Computed values

compound	space group	case	functional	remark	result
free-standing (100) film of 4 cation layers cut from body-centred tetragonal (P42/mnm) GaN	-	orientation given in the axes of a 5.5 × 5.5 × 3.2 Å cell, both faces clean	HSE06 on r2SCAN+rVV10 geometries	not checked against measurements	specific surface energy (mean of both faces) 1.20 J m-2; relative energy (bulk P63mc wurtzite taken as zero) 428.4 meV per cation; energy of the crystal that it was cut from relative to the bulk wurtzite (P63mc) phase 103.4 meV per cation; magnitude of the vacuum-level step across the film 0.00 eV
a free-standing (111) film of 8 cation layers cut from polar orthorhombic (Pca21) Hf0.5Zr0.5O2	-	polar axis c, Hf and Zr in alternate planes, with 1 × (OH⁻ added on the positive face and H⁺ added on the negative face) per 45 Å² cell	PBEsol on r2SCAN+rVV10 geometries	not checked against measurements	specific surface energy (mean of both faces, relative to the crystal and free H2O at 0 K) 0.97 J m-2; ΔE vs. bulk m-phase (P21/c) and free H2O at 0 K 226.3 meV per cation; E(parent bulk) − E(monoclinic P21/c bulk) 55.2 meV per cation; H2O uptake energy of the bare film, normalised to the number of charge pairs placed on its faces (negative if favourable) -2.678 eV
free-standing (111) slab of polar orthorhombic (Pca21) ZrO2 with 3 cation layers	-	polar along c, each face carrying 4 H2O per 46 Å² cell, with 1 H⁺ fewer on the positive face and 1 more on the negative face	r2SCAN+rVV10	not checked against measurements	specific surface energy (mean of both faces, relative to the crystal and free H2O at 0 K) -0.31 J m-2; ΔE vs. bulk m-phase (P21/c) and free H2O at 0 K -111.3 meV per cation; E(parent bulk) − E(monoclinic P21/c bulk) 34.8 meV per cation; ΔE_ads per cell for H2O on the clean film (negative for exothermic adsorption) -10.443 eV
Cu	Fm-3m	(5 5 -1) surface, unreconstructed, vicinal to (110)	RPBE on rescaled PBEsol geometries	not checked against measurements	specific surface energy 1.29 J m-2
HfSi	Pnma, orthorhombic	(201) surface plane, outer planes as cut: HfSi/Hf/Hf/HfSi at depths of 0.0/0.6/0.7/1.3 Å, axes: 6.9 × 3.8 × 5.2 Å	r2SCAN+rVV10//rev-vdW-DF2	not checked against measurements	specific surface energy (at mid-range chemical potentials) 2.96 J m-2
Al3Ta	I4/mmm	(213) surface, outer planes as cut: Al/Al/Al/Ta at depths of 0.0/0.4/0.7/1.1 Å, axes: 3.8 × 3.8 × 8.6 Å	r2SCAN+rVV10//rev-vdW-DF2	not checked against measurements	specific surface energy (at mid-range chemical potentials) 2.16 J m-2
unsupported 6-cation-layer HfO2 (100) slab cleaved from the antipolar Pbca phase	-	indexed in a 10.0 × 5.2 × 5.0 Å basis, double-sided H2O adsorption, 3 per side per 26 Å² cell	LDA on r2SCAN+rVV10 geometries	the same calculation in r2SCAN+rVV10 missed its lab check	specific surface energy (mean of both faces, relative to the crystal and free H2O at 0 K) -1.03 J m-2; binding energy per adsorbed H2O relative to the pristine film (negative for favorable binding) -1.749 eV
unsupported 6-cation-layer slab model of the brookite TiO2 (100) surface	-	(a, b, c) = (9.2, 5.4, 5.1) Å for indexing, 2:1 F-for-O exchange on both faces, 1 O replaced per face per 28 Å² cell	r2SCAN+rVV10	not checked against measurements	specific surface energy (mean of both faces, relative to the crystal and free HF and H2O at 0 K) 0.30 J m-2; total-energy change per oxygen atom of the bare film replaced by 2 F, with uptake of HF and release of H2O (exothermic if negative) -1.869 eV; magnitude of the vacuum-level step across the film 0.00 eV; IP − IP_bare (each from the bulk valence band edge and averaged over both faces) 0.70 eV
Al3Sc	-	(223) surface plane, L12 structure, unreconstructed, vicinal to (111), second lowest-energy edge termination in PBEsol at midway chemical potentials, whose least coordinated atom is Al with 7 neighbours, with 0.33 fewer Sc atoms per period than the crystal and its terraces would have	LDA on rescaled PBEsol geometries	not checked against measurements	specific surface energy (chemical potentials midway between the pure elements' limits) 1.65 J m-2
(001)-cut slab of θ-Al2O3 (C2/m) with 6 cationic layers and vacuum on both sides	-	indexed on a 11.8 × 2.9 × 5.6 Å cell, 2×1 cell, with 1 × (O replaced by 2 Cl) on each face per 34 Å² cell	PBEsol on r2SCAN+rVV10 geometries	not checked against measurements	specific surface energy (mean of both faces, relative to the crystal and free HCl and H2O at 0 K) 1.06 J m-2; energy relative to the bulk α (corundum, R-3c) phase and free HCl and H2O at 0 K 282.5 meV per cation; energy of the crystal that it was cut from relative to the bulk α (corundum, R-3c) phase 94.7 meV per cation; total-energy change per oxygen atom of the bare film replaced by 2 Cl, with uptake of HCl and release of H2O (exothermic if negative) -2.764 eV; magnitude of the vacuum-level step across the film 0.00 eV
CoSi	P213, cubic	(110) surface plane, outer planes as cut: CoSi/Si/Si/CoSi at depths of 0.0/0.6/1.0/1.6 Å	rev-vdW-DF2	not checked against measurements	specific surface energy (at mid-range chemical potentials) 2.50 J m-2; specific surface energy (Si-poor limit) 2.74 J m-2; specific surface energy (Si-rich limit) 2.25 J m-2
c-CeO2(100) (fluorite, Fm-3m, free-standing slab, 7 cation layers)	-	pristine surface	LDA on r2SCAN+rVV10 geometries	not checked against measurements	specific surface energy (mean of both faces) 1.92 J m-2; energy relative to the bulk cubic (fluorite, Fm-3m) phase 503.0 meV per cation; magnitude of the vacuum-level step across the film 0.00 eV
a free-standing (110) film of 8 cation layers cut from zinc blende (F-43m) ZnO	-	indexed on a 4.5 × 4.5 × 4.5 Å cell, bare	r2SCAN+rVV10	not checked against measurements	specific surface energy (mean of both faces) 1.34 J m-2; relative energy (bulk P63mc wurtzite taken as zero) 322.6 meV per cation; energy of the crystal that it was cut from relative to the bulk wurtzite (P63mc) phase 17.1 meV per cation; magnitude of the vacuum-level step across the film 0.00 eV
a free-standing (0001) film of 6 cation layers cut from wurtzite (P63mc) AlN	-	2×2 cell, with 1 × (N³⁻ added on the positive face and N³⁻ taken off on the negative face) per 33 Å² cell	LDA on r2SCAN+rVV10 geometries	not checked against measurements; unsure, as the film's gap is nearly or fully closed in r2SCAN+rVV10	specific surface energy (mean of both faces) 3.36 J m-2; relative energy (bulk P63mc wurtzite taken as zero) 582.5 meV per cation; energy of the modified slab minus that of the bare slab, per pair of charges added to the faces -1.456 eV; vacuum level difference between the polar faces (positive minus negative) -0.11 eV
Al2Pt	Fm-3m, cubic	(331) surface plane, outer planes as cut: Al/Al/Pt/Al at depths of 0.0/0.7/1.0/1.4 Å	rev-vdW-DF2	not checked against measurements; the surface reconstructs far from this termination	specific surface energy (at mid-range chemical potentials) 1.42 J m-2; specific surface energy (Al-poor limit) 1.49 J m-2; specific surface energy (Al-rich limit) 1.34 J m-2
Si2W	I4/mmm, tetragonal	(102) surface plane, outer planes as cut: Si/W/Si/Si at depths of 0.0/0.4/0.8/1.2 Å, axes: 3.2 × 3.2 × 7.9 Å	r2SCAN+rVV10//rev-vdW-DF2	not checked against measurements	specific surface energy 2.80 J m-2